Simulation summary

- AsSbSTe2 (Pm): MACE-MPA-0 (machine-learned potential) (remark: without LO-TO splitting) top zone-centre optical mode 267 cm-1
- ReMoS4, sheet, ε_biax = -0.8% in plane: PBE (remark: without LO-TO splitting) top zone-centre optical mode 406 cm-1
- ReSTe (P63mc): r2SCAN+D3(BJ)-ATM+SOC (remark: without LO-TO splitting) top zone-centre optical mode 373 cm-1
- lithium hexafluorotitanate (Li2TiF6) (P4_2/mnm), under biaxial strain of -4.5% in the (001) plane: PBEsol (remark: without LO-TO splitting) top zone-centre optical mode 708 cm-1
- AgNa5F6 (P2/m): PBE (remark: without LO-TO splitting) top zone-centre optical mode 351 cm-1
- PbSnCTe (R3m): LDA (remark: without LO-TO splitting) top zone-centre optical mode 556 cm-1
- hcp Mg (P63/mmc): PET-OMat-S (machine-learned potential) (remark: without LO-TO splitting) top zone-centre optical mode 245 cm-1; vs experiment: highest zone-centre phonon = 7.23 THz (hcp, 290 K, Γ3+ mode, from force-constant fit to measured phonon data)
- rutile tin dioxide (P4_2/mnm), 12 GPa: rigid-ion Morse (force field) (remark: without LO-TO splitting) top zone-centre optical mode 926 cm-1; vs experiment: SnO2 (rutile, P42/mnm) at ambient pressure: highest zone-centre phonon = 782 cm⁻¹ (single crystal, B2g)